Calculated properties

According to PET-OMAD-S (machine-learned potential), ScAlN₂ (No. 156) (-2.4% uniaxial strain along [11-20]) has an energy relative to the unstrained cell of 4.123 meV/atom and a uniaxial stress, positive in tension of -4.497 GPa. According to PET-OMat-S (machine-learned potential), BeZnSeTe (P3m1) (-1.5% biaxial strain in the (0001) plane) has an energy relative to the unstrained cell of 4.250 meV/atom and a mean in-plane stress, positive in tension of -2.008 GPa.